tetragonal (P42/nmc) ZrO2 with Ca on 3.12% of the cation sites and compensating vacancies on 1.56% of the O sites, clamped to the polar phase's (111) plane at +3% biaxial strain, in its own lowest orientation, one quasi-random Zr31CaO63 cell by HSE06 on r2SCAN+rVV10 geometries (remark: not checked against measurements; the tetragonal cell is distorted, and is tetragonal only on average) => highest occupied energy level vs. that of the ferroelectric Pca2_1 film, aligned on the anions 0.02 eV, conduction-band offset relative to the polar Pca21 film (anion-aligned) 0.17 eV